Calculated properties

At the r2SCAN+rVV10 level, tetragonal thallium indium telluride shows a shear modulus of 16 GPa and a Young's modulus of 40 GPa.
According to r2SCAN+rVV10, SnTaO₂N(001) in P1̄ has a surface energy of 0.14 J/m2.
At the r²SCAN level, LiMn₂Ge in Fm3̄m shows a shear modulus of 38 GPa and a Young's modulus of 95 GPa.
At the r2SCAN+rVV10 level, Pd₃Sn₂S₂ in R3̄m shows a net moment of 0.00 μB/atom.